crystal; space group; theory; result
Cu2HgMnS4; I-42m; r2SCAN meta-GGA; "modulus of the Cu atomic spin moment with SO coupling 0.25 Bohr magnetons; modulus of the Mn atomic spin moment with SO coupling 3.60 Bohr magnetons; total spin magnetic moment with spin-orbit coupling 3.00 μB per formula unit"
YCo3Ni2; P6/mmm; r2SCAN meta-GGA; net spin moment 0.96 μ_B/atom
CsNb4Cl11; Pmma; r2SCAN meta-GGA; calculated band gap E_g 0.65 eV
Ca2AuZn2P3; P63/mmc; HSE06 hybrid DFT; "calculated lowest direct bandgap 0.07 eV; calculated E_gap with SO coupling 0.00 eV"
Li4MnPu3Se8; R-3m; r2SCAN meta-GGA; "ω_p 0.34 eV; RMS Fermi velocity 0.42 ×10⁵ m/s; product of resistivity and mean free path 233 ×10⁻¹⁶ Ω m²; ω_p,min 0.10 eV; ħω_p (max) 0.40 eV; ρλ product along the best axis 163 ×10⁻¹⁶ Ω m²"
CaScGa; Pnma; r2SCAN meta-GGA; "hole effective mass along the a axis 0.98 m₀; effective hole mass parallel to b 1.0 m₀; hole effective mass along the c axis 1.7 m₀"
thallium monotelluride; I4/mcm; r²SCAN+rVV10; occupied Te 5p band centre relative to E_F -2.19 eV
Ca4Ag3Zn; Pmm2; r2SCAN meta-GGA; "EFG tensor eigenvalue V_zz for Zn 3.21 ×10²¹ V/m²; asymmetry parameter η of the Zn EFG tensor 0.34; magnitude of the Zn quadrupole coupling constant 9.47 MHz; highest-frequency Zn NQR line 2.78 MHz"
Sr4CaO5; I4/m; GW (G0W0 from r²SCAN); calculated band gap E_g 5.75 eV
YAg2AsSe4; P2/m; r2SCAN meta-GGA; "C11 78.2 GPa; C12 45.9 GPa; C13 54.5 GPa; C22 117 GPa; C23 50.8 GPa; C33 103 GPa"
LaIr2Ga5; Immm; r2SCAN meta-GGA; "elastic shear modulus 38.4 GPa; Young's modulus of elasticity 102 GPa; Poisson's ratio ν 0.33; crystallographic density D_x 9.79 g/cc; hydrostatic bulk modulus 98.6 GPa; A_U 0.41"
La6P3TeSe2; C2/m; r²SCAN+rVV10; "5d-projected electron count per La site in the occupied bands 2.0; 4f-projected electron count per La site in the occupied bands 0.2; occupied La 4f band centre relative to E_F -2.37 eV; 3p-projected electron count per P site in the occupied bands 3.8; occupied P 3p band centre relative to E_F -2.61 eV; 5s-projected electron count per Te site in the occupied bands 1.6"